DFT results

crystal	symmetry	functional	remark	ΔE_mix vs. Pnma Bi2Se3 and Pnma Bi2S3 [meV per atom]
Bi2Se2S	Pnma	DFT (PBE)	doubtful: it includes the strain energy of another functional's geometry	11.73